Computed values

trigonal Zr<sub>2</sub>TaC<sub>3</sub> [P-3m1, No. 164] by GGA-PBEsol → formation enthalpy -0.89 eV atom⁻¹
InGa2AlO6 [R3] by HSE06@PBE → calculated widest band gap in the vicinity of the Fermi level 4.321 eV, calculated occupied-unoccupied gap 4.321 eV
Al2NP [P3m1], Se substituting for P, 1 in 9 by GGA-PBEsol → lattice parameter along the a axis 3.471 angstrom, lattice constant c 5.802 angstrom, doped-site bond distance d<sub>avg</sub>, averaged over the 4 nearest neighbours 2.407 angstrom, atomic volume change ΔΩ/Ω<sub>0</sub> 1.266 %
(100) orthorhombic Ag<sub>2</sub>CuSn surface [Pmn2<sub>1</sub>, No. 31], film thickness 6.9 Å by MACE-MPA-0 (machine-learned potential) → surface energy per unit area 0.61 J m⁻²
(010) monoclinic Te<sub>2</sub>GeO<sub>6</sub> surface [P2<sub>1</sub>/c, No. 14], film thickness 6.9 Å by GGA-PBEsol → surface energy per unit area 0.49 J m⁻²
NbSnS4 [P-3m1] by PBE+D3(BJ) → DOS within ~0.4 eV of E<sub>F</sub> 0.308 states/eV per atom
trigonal HfSTe [P3m1, No. 156] by LDA → DOS within ~0.4 eV of E<sub>F</sub> 0.226 states/eV per atom
(010) orthorhombic ordered ZrSi<sub>0.5</sub>Ge<sub>0.5</sub> surface [Pmn2<sub>1</sub>, No. 31], film thickness 21.0 Å by optB88-vdW → WF 3.01 eV
rhombohedral ScAlO<sub>3</sub> [R32, No. 155] by SCAN (remark: doubtful: it includes the strain energy of another functional's geometry) → formation enthalpy -3.57 eV atom⁻¹
B2 ScAl [Pm-3m], Ti substituting for Sc, 1 in 16 by r²SCAN → substitutional energy 0.61 eV
rhombohedral GaAl<sub>5</sub>N<sub>6</sub> [R3, No. 146], C<sub>N</sub> (site 4 of 4), doped with 16.7% carbon by mBJ → net magnetic moment of the simulation cell (spin only) 1 μ_B, largest on-site spin moment 0.343 μ_B
(001) cubic Mn surface [P4<sub>1</sub>32, No. 213], film thickness 4.4 Å by LDA (remark: doubtful) → surface energy per unit area 3.90 J m⁻²
rhombohedral BiSbTe<sub>3</sub> [R3m, No. 160], ultrathin sheet, layer number N = 1 by PBE0@PBE (remark: doubtful) → valence band maximum below the vacuum level 5.55 eV
(001) monoclinic ZrO<sub>2</sub> surface, film thickness 10.4 Å by MACE-MPA-0+D3(BJ) (machine-learned potential) → surface energy per unit area 1.49 J m⁻²; vs experiment: ZrO2 (monoclinic, P21/c): mean surface energy = 2.9 J/m² (surface enthalpy, hydrated surface, averaged over facets, calorimetry on nanoparticles)
monoclinic Cd3SSeTe [Cm], (010) facet, film thickness 4.3 Å by HSE06@PBE → electron affinity χ 3.37 eV
(101) tetragonal TlSe surface [I4/mcm, No. 140], film thickness 5.2 Å by LDA → surface energy per unit area 0.35 J m⁻²
Ni2AgSn [R-3m], under +1.6% of biaxial strain in the (111) plane by GGA-PBE → DOS within ~0.4 eV of E<sub>F</sub> 0.620 states/eV per atom
orthorhombic ordered W<sub>0.5</sub>Mo<sub>0.5</sub>C [Pmm2, No. 25], N<sub>C</sub> (next to 2 Mo and 4 W), 1/16 substitution by GGA-PBEsol → lattice parameter along the a axis 2.817 angstrom, unit cell dimension b 2.896 angstrom, lattice constant c 5.013 angstrom, doped-site bond distance d<sub>avg</sub>, averaged over the 6 nearest neighbours 2.189 angstrom, atomic volume change ΔΩ/Ω<sub>0</sub> -0.232 %
(11-20) rhombohedral Ru<sub>2</sub>RhCo<sub>2</sub> surface [R3m, No. 160], film thickness 7.8 Å by GGA-PBEsol → surface energy per unit area 2.92 J m⁻²
(010) orthorhombic IrNiGaBi surface [Pmn2<sub>1</sub>, No. 31], film thickness 10.5 Å by r²SCAN → average nearest-neighbor distance ⟨d<sub>NN</sub>⟩ 2.491 angstrom, slab thickness between the outermost nuclei 8.394 angstrom, smallest interatomic separation 2.386 angstrom
triclinic ordered ZnS<sub>0.6</sub>Te<sub>0.2</sub>Se<sub>0.2</sub> [P1, No. 1] by GGA-PBE (remark: doubtful: it includes the strain energy of another functional's geometry) → E<sub>mix</sub> (ref. Zn<sub>5</sub>S<sub>3</sub>Se<sub>2</sub> and Zn<sub>5</sub>S<sub>3</sub>Te<sub>2</sub>, both C2) 3.615 meV per atom
diamond cubic Si [Fd-3m], (001) surface, 6.8 Å film, hydrogen-capped by GGA-PBE → valence band maximum below the vacuum level 5.29 eV
trigonal H<sub>2</sub>NiO<sub>2</sub> [P-3m1, No. 164], ultrathin sheet, N = 2 layers by LDA → valence band maximum below the vacuum level 2.00 eV
rhombohedral ordered Zn<sub>0.25</sub>Cd<sub>0.75</sub>Te<sub>0.75</sub>Se<sub>0.25</sub> [R3m, No. 160] by WC (remark: doubtful: it includes the strain energy of another functional's geometry) → E<sub>mix</sub> (ref. ZnCd<sub>3</sub>Te<sub>4</sub> and ZnCd<sub>3</sub>Se<sub>4</sub>, both P-43m) 10.88 meV per atom